Simulation summary

According to r²SCAN, a Pb-on-Mg substitution (6-fold site) in SrMg5 (P6/mmm) (6.67% Pb substitution) (remark: doubtful: differences from other cells or methods may come from unequal k-meshes, smearings or other settings) has a unit cell dimension a of 6.237 angstrom, a lattice parameter c of 4.973 angstrom and an average distance from the impurity site to the 6 nearest atoms of 3.083 angstrom.

According to GGA-PBEsol, an Al-on-Ge substitution in Mn3Fe2Ge3 (P6_3/mcm) (1/12 substitution) has a unit cell dimension a of 6.998 angstrom, a lattice parameter c of 4.775 angstrom, an average distance from the impurity site to the 11 nearest atoms of 2.553 angstrom and a ΔV/V (per-atom volumes) of -0.102 %.

According to r²SCAN, a Cd-on-In substitution in HInO2 (P2_13) (1/8 substitution) has a unit cell dimension a of 5.359 angstrom, an average distance from the impurity site to the 6 nearest atoms of 2.273 angstrom and a ΔV/V (per-atom volumes) of 0.888 %.

According to r²SCAN, Ag substituting for Pt (next to 4 Mg and 8 Pt) in MgPt3 (Cmmm) (8.33% Ag) has a unit cell dimension a of 5.651 angstrom, a lattice constant b of 7.634 angstrom, a lattice parameter c of 2.856 angstrom, an average distance from the impurity site to the 12 nearest atoms of 2.811 angstrom and a ΔV/V (per-atom volumes) of 1.004 %.